Calculated properties

monoclinic Ag2MgF8 in P21/c
functional: r²SCAN
mass per unit volume: 4.45 g/cc
ΔE vs. competing phases: -3 meV atom⁻¹
cohesive energy per atom: 3.21 eV atom⁻¹

PbGe2Te3 in Cmc21
functional: r2SCAN+rVV10
mass per unit volume: 6.66 g/cc
cohesive energy per atom: 3.26 eV atom⁻¹

orthorhombic SmMn2O5 in Pbam
functional: r2SCAN+U
mass per unit volume: 6.22 g/cc
ΔE vs. competing phases: -82 meV atom⁻¹
experiment: density 6.25 g/cm³ (X-ray)

orthorhombic AgAuSe in Cmme
functional: r2SCAN+D4
mass per unit volume: 9.49 g/cc
ΔE vs. competing phases: 76 meV atom⁻¹
D(EF): 0.05 per eV per atom

NdHf3S6 in Cmcm
functional: r2SCAN+rVV10
mass per unit volume: 6.47 g/cc
ΔE vs. competing phases: 50 meV atom⁻¹
D(EF): 0.43 per eV per atom

Ni2Cu3 in C2/m
functional: r²SCAN
mass per unit volume: 9.30 g/cc
ΔE vs. competing phases: 45 meV atom⁻¹
cohesive energy per atom: 4.15 eV atom⁻¹
D(EF): 0.58 per eV per atom

half-Heusler HfCoBi
functional: r2SCAN+rVV10
mass per unit volume: 12.89 g/cc
ΔE vs. competing phases: -66 meV atom⁻¹
cohesive energy per atom: 5.08 eV atom⁻¹

ThSi2 in P6/mmm
functional: r²SCAN
mass per unit volume: 7.82 g/cc
ΔE vs. competing phases: -28 meV atom⁻¹
cohesive energy per atom: 5.71 eV atom⁻¹
D(EF): 0.43 per eV per atom
experiment: density 7.828 g/cm³ (hexagonal, X-ray)

orthorhombic Mn2Ti3GeO12 in Cmm2
functional: r2SCAN+U
mass per unit volume: 4.84 g/cc

DyTiNbO6 in P21/c
functional: r²SCAN
mass per unit volume: 6.29 g/cc
ΔE vs. competing phases: 11 meV atom⁻¹

Rh2AlGe2 in P3m1
functional: r2SCAN+rVV10
mass per unit volume: 8.18 g/cc
cohesive energy per atom: 5.27 eV atom⁻¹
D(EF): 0.239 per eV per atom

wurtzite BeTe in P63mc
functional: r2SCAN+rVV10
mass per unit volume: 5.06 g/cc
ΔE vs. competing phases: 7 meV atom⁻¹
cohesive energy per atom: 3.65 eV atom⁻¹
experiment: BeTe (F-43m): density 5.09 g/cm³, cohesive energy 661 kJ/mol (heats of formation)

hcp gold in P63/mmc
functional: r²SCAN
mass per unit volume: 18.62 g/cc
ΔE vs. competing phases: 4 meV atom⁻¹
cohesive energy per atom: 3.42 eV atom⁻¹
D(EF): 0.28 per eV per atom
experiment: Au (Fm-3m): density 19.3 g/cm³ (pure), cohesive energy 92 kcal/mol (at 0 K)

tetragonal WOCl4 (tungsten oxytetrachloride) in I4
functional: r2SCAN+rVV10
mass per unit volume: 4.09 g/cc
ΔE vs. competing phases: -30 meV atom⁻¹
cohesive energy per atom: 4.19 eV atom⁻¹
experiment: density 3.95 g/cm³ (tetragonal)

rhombohedral ordered Ga0.5Al0.5P in R3m
functional: r²SCAN
mass per unit volume: 3.23 g/cc
ΔE vs. competing phases: 3 meV atom⁻¹
cohesive energy per atom: 3.93 eV atom⁻¹

trigonal Ca4Ta2O9 in P-3c1
functional: r²SCAN
mass per unit volume: 5.48 g/cc
ΔE vs. competing phases: 16 meV atom⁻¹
cohesive energy per atom: 6.65 eV atom⁻¹

wurtzite-derived Mg2SbN3
functional: r²SCAN
mass per unit volume: 4.35 g/cc
ΔE vs. competing phases: -14 meV atom⁻¹
cohesive energy per atom: 3.92 eV atom⁻¹

hexagonal LaCdZn2P3 in P63mc
functional: GGA-PBEsol
mass per unit volume: 5.34 g/cc
ΔE vs. competing phases: 14 meV atom⁻¹

orthorhombic perovskite CaVO3
functional: r²SCAN
mass per unit volume: 4.33 g/cc
ΔE vs. competing phases: -14 meV atom⁻¹
cohesive energy per atom: 6.08 eV atom⁻¹
D(EF): 0.31 per eV per atom
experiment: density 4.291 g/cm³ (perovskite type, X-ray cell volume)

orthorhombic CoV2O6 (cobalt metavanadate) in Pbcn
functional: r2SCAN+U
mass per unit volume: 4.74 g/cc
ΔE vs. competing phases: 10 meV atom⁻¹

monoclinic ordered Hg0.5Cd0.5S2 in P21/c
functional: r2SCAN+rVV10
mass per unit volume: 5.70 g/cc
ΔE vs. competing phases: 70 meV atom⁻¹
cohesive energy per atom: 2.67 eV atom⁻¹

monoclinic K2TlP7 in Cc
functional: r2SCAN+rVV10
mass per unit volume: 3.12 g/cc
ΔE vs. competing phases: 20 meV atom⁻¹
cohesive energy per atom: 3.23 eV atom⁻¹

tetragonal Mg2HgZn2Se5 in I-4m2
functional: r2SCAN+rVV10
mass per unit volume: 5.13 g/cc
ΔE vs. competing phases: 27 meV atom⁻¹
cohesive energy per atom: 3.06 eV atom⁻¹

monoclinic AgTeO3 in P21/m
functional: r²SCAN
mass per unit volume: 6.83 g/cc
ΔE vs. competing phases: -7 meV atom⁻¹
cohesive energy per atom: 3.53 eV atom⁻¹